Calculated properties

| Crystal | Symmetry | Functional | Remark | Static ε<sub>r</sub> |
|---|---|---|---|---|
| tetragonal LiBaSH | P4/nmm, tetragonal | PBEsol | doubtful: two programs disagree under PBEsol | 35.7 |